Simulation summary

| Crystal | Case | Theory | Remark | log10(rate on TiC(100) / rate on SiO2) at 150 °C | log10(rate on TiC(100) / rate on SiO2) at 250 °C |
|---|---|---|---|---|---|
| bare TiC(100) against amorphous SiO2 terminated by 4.1 OH per nm² | initial uptake of bis(cyclopentadienyl)ruthenium with no inhibitor, precursor at 10 Pa | transition-state theory on optB88-vdW//r2SCAN+rVV10 (no better than guessing on published processes) | r2SCAN+rVV10 missed its lab check on sticking probabilities; first steps on ideal surfaces, not a film's selectivity; one patch of a glass that a learned potential made; the slab has a lower form; this approach missed its lab check on selectivity | 7.7 | 5.4 |